First-principles data

Task: estimate the PBEsol result for neutral antisite Mo on the Zr sublattice in cubic Laves phase ZrMo₂ (24-atom supercell, Mo-rich conditions).
Answer: formation energy 1.28 eV

Task: estimate the r2SCAN result for the (001) surface of NiSbS (P213) (11.7 Å film).
Answer: workfunction 4.80 eV

Q: What does PBEsol give for the (101̄0) surface plane of La1 Na1 Te2 (R3̄m) (7.9-Å-thick slab)?
A: The ionization energy is 5.26 eV.

Task: estimate the LDA result for a substitutional Mo impurity at the Re site in Cl4 N1 Re1 (I4) (1 in every 4 substituted) (remark: doubtful: the moment doesn't fit the electron count, so bands are partly filled on this k-mesh).
Answer: total spin moment m_s of the cell 0.802 μB and largest on-site spin moment 0.154 μB

Q: What does r²SCAN+D3(BJ) give for Hf1 S1 Se5 Sn2 (Cm)?
A: The formation energy is -0.82 eV/atom.

Q: What does PBE give for Ga1 O4 Tl1 Zn1 (R3m)?
A: The lattice constant a is 3.429 angstrom, the c-axis lattice parameter is 26.30 angstrom, the density ρ is 7.504 g/cc, the average distance from each atom to its closest neighbor is 2.024 angstrom and the average distance from Ga to its 5 nearest neighbors is 1.976 angstrom.

Q: What does r2SCAN give for the (010) surface of Ge2BiSbTe5 (Cm) (12.1 Å film)?
A: The ionization energy is 4.72 eV.

Q: What does HSE06@PBE give for Bi4 Cl1 O4 P1 (C2/m)?
A: The computed VBM–CBM gap is 0.87 eV.

Q: What does SevenNet-l3i5 (machine-learned potential) give for Zr₂InC MAX phase (P6₃/mmc)?
A: The volume per atom is 18.7 A^3/atom.

Q: What does PBEsol give for a substitutional Sn impurity at the As site (site 2 of 3) in ordered In₀.₄Al₀.₆As (Cm) (1 in every 15 substituted)?
A: The lattice constant a is 7.195 angstrom, the b-axis length is 20.77 angstrom, the c-axis lattice parameter is 4.146 angstrom, the ⟨d⟩ from the doped site to its 4 NNs is 2.679 angstrom and the change in average atomic volume is 1.617 %.

Task: estimate the WC result for the (112̄0) surface plane of C2 Hf1 Si1 (R3m) (8.3-Å-thick slab).
Answer: ionization energy 3.56 eV

Q: What does PBE give for a (010)-oriented film of Si1 Ti1 (t ≈ 8 Å, outermost Ti atoms replaced with Ta)?
A: The workfunction is 3.94 eV.

Q: What does PET-OMat-S (machine-learned potential) give for CoNiGeSi (P21)?
A: The B_0 is 173 GPa.

Task: estimate the PBEsol result for neutral antisite Co on the Sn sublattice in Co1 Ru2 Sn1 (Fm3̄m) (32-atom supercell).
Answer: density of states within about 0.4 eV of the Fermi energy 1.433 states/eV per atom, spin polarization near the Fermi level -21.74 % and largest on-site spin moment 1.810 μB

Q: What does GLLB-SC give for ordered Hf₀.₅Zr₀.₅O₂ (I4̄m2)?
A: The computed VBM–CBM gap is 7.21 eV.

Q: What does PBE give for a neutral missing Ca atom in scheelite-type CaZnF₄ (24-atom supercell)?
A: The total spin moment m_s of the cell is 2 μB and the largest on-site spin moment is 0.219 μB.

Q: What does WC give for Co4HfZrSi4 (Cmmm)?
A: The density of states within about 0.4 eV of the Fermi energy is 0.568 states/eV per atom.

Task: estimate the PBE result for Nb1 Si6 Ta2 (C222).
Answer: average distance from Nb to its 10 nearest neighbors 2.711 angstrom

Task: estimate the rev-vdW-DF2 result for Br1 In1 O1 (Pmmn).
Answer: average electron effective mass 0.24 m0

Q: What does PBEsol give for the (112̄0) surface plane of ordered Mg₀.₅Cd₀.₅S₀.₅Se₀.₅ (P3m1) (8.3-Å-thick slab)?
A: The ionization energy is 6.27 eV.

Q: What does PBE give for the (0001) surface plane of trigonal Te (P3₁21) (10.0-Å-thick slab)?
A: The average distance from each atom to its closest neighbor is 2.809 angstrom, the vertical distance between the film's topmost and bottommost nuclei is 7.161 angstrom and the min. internuclear distance is 2.724 angstrom.

Q: What does LDA give for NbReB4 (P-6m2)?
A: The lattice constant a is 3.000 angstrom and the c-axis lattice parameter is 14.08 angstrom.

Q: What does PBE give for a substitutional Ga impurity at the Si site (next to 1 Ge and 3 Si) in C1 Ge1 Si2 (P3m1) (Ga doping level: 25%)?
A: The density of states within about 0.4 eV of the Fermi energy is 0.184 states/eV per atom.

Task: estimate the PBE+D3(BJ) result for a sheet of CdI2 (R3m) (2 layers).
Answer: ionization energy 6.26 eV